Simulation summary

Task: estimate the DFT-HSE06 result for orthorhombic YCuMnTe$_3$ (space group Cmcm).
Answer: computed least direct gap 0.80 eV

Task: estimate the DFT-HSE06 result for triclinic C$_{16}$H$_{20}$N$_{10}$O$_4$S$_2$Zn (space group P$\bar{1}$).
Answer: computed least direct gap 3.67 eV and computed band gap with spin-orbit coupling 3.67 eV

Task: estimate the DFT-HSE06 result for RbTlSiSeS2 (space group C2/m).
Answer: computed least direct gap 3.15 eV, computed band gap with spin-orbit coupling 2.78 eV and computed least direct gap with spin-orbit coupling 2.97 eV

Task: estimate the DFT-r2SCAN result for LaBSe3 (space group P21/c).
Answer: computed least direct gap 1.54 eV

Task: estimate the DFT-HSE06 result for LiHCl2 (space group Cm).
Answer: computed least direct gap 7.20 eV and computed band gap with spin-orbit coupling 7.18 eV

Q: What does DFT-HSE06 give for trigonal KLiSnF$_6$ (space group P$\bar{3}$1c)?
A: The computed least direct gap is 8.10 eV, the computed band gap with spin-orbit coupling is 8.06 eV and the computed least direct gap with spin-orbit coupling is 8.09 eV.

Task: estimate the r²SCAN+rVV10 result for orthorhombic Rb$_2$Hg$_3$Se$_4$ (space group Ibam).
Answer: computed least direct gap 1.67 eV and computed band gap with spin-orbit coupling 1.57 eV

Task: estimate the DFT-HSE06 result for Na(H2SO4)3(HSO4) (space group P1).
Answer: computed least direct gap 7.99 eV and computed band gap with spin-orbit coupling 7.96 eV

Q: What does DFT-HSE06 give for In2Po5 (space group C2/m)?
A: The computed least direct gap is 0.94 eV and the computed band gap with spin-orbit coupling is 0.00 eV.

Task: estimate the r²SCAN+U result for monoclinic LiCeI$_3$ (space group P2$_1$/m).
Answer: computed least direct gap 0.59 eV

Task: estimate the DFT-HSE06 result for monoclinic C$_{15}$H$_{11}$Br$_2$N$_3$Zn (space group C2/c).
Answer: computed least direct gap 3.67 eV and computed band gap with spin-orbit coupling 3.57 eV

Task: estimate the DFT-HSE06 result for Li2CaP2O7 (space group R32).
Answer: computed least direct gap 6.99 eV and computed band gap with spin-orbit coupling 6.93 eV

Task: estimate the DFT-HSE06 result for Rb2RhF5 (space group P4/mmm).
Answer: computed least direct gap 2.76 eV and computed band gap with spin-orbit coupling 2.60 eV

Q: What does r²SCAN+U give for Fe-1212 (Sr$_2$YCu$_2$FeO$_7$) (space group Ima2)?
A: The computed least direct gap is 1.20 eV.

Task: estimate the DFT-HSE06 result for orthorhombic YPdScSe$_3$ (space group Cmcm).
Answer: computed least direct gap 0.84 eV and computed band gap with spin-orbit coupling 0.82 eV

Q: What does DFT-HSE06 give for monoclinic NaCaAlF$_6$·H$_2$O (space group P2$_1$/c)?
A: The computed least direct gap is 9.09 eV and the computed band gap with spin-orbit coupling is 9.09 eV.

Q: What does r²SCAN+rVV10 give for monoclinic KTlGe$_2$Cl$_6$ (space group C2/c)?
A: The computed least direct gap is 3.46 eV and the computed band gap with spin-orbit coupling is 3.30 eV.

Q: What does DFT-HSE06 give for monoclinic Tl$_2$NpI$_2$Br$_4$ (space group C2/m)?
A: The computed least direct gap is 2.60 eV.

Q: What does GW (G0W0@r²SCAN) give for monoclinic HgCd$_2$Te$_3$ (space group Cc)?
A: The computed least direct gap is 1.05 eV, the quasiparticle weight at valence top is 0.73, the quasiparticle weight at conduction bottom is 0.75, the computed band gap with spin-orbit coupling is 0.79 eV and the computed least direct gap with spin-orbit coupling is 0.79 eV.

Q: What does DFT-r2SCAN give for monoclinic Gd(SO$_3$)F (space group P2$_1$/m)?
A: The computed least direct gap is 3.93 eV.

Q: What does DFT-HSE06 give for tetragonal Rb$_2$WI$_6$ (space group I4/m)?
A: The computed least direct gap is 1.05 eV.

Task: estimate the DFT-HSE06 result for La2OBr3 (space group C2/m).
Answer: computed least direct gap 1.54 eV and computed band gap with spin-orbit coupling 1.48 eV

Task: estimate the DFT-HSE06 result for orthorhombic Cr$_2$O$_2$BrF (space group Pmm2).
Answer: computed least direct gap 3.33 eV

Task: estimate the DFT-r2SCAN result for monoclinic Li$_3$Cr$_2$PuSe$_6$ (space group C2/m).
Answer: computed least direct gap 0.39 eV and computed band gap with spin-orbit coupling 0.00 eV